{"compound": "4H-AlN", "space_group": "P63mc", "method": "r2SCAN", "strongest Raman line efficiency [×10⁻⁹ per cm per sr]": 23, "total Raman efficiency [×10⁻⁹ per cm per sr]": 82}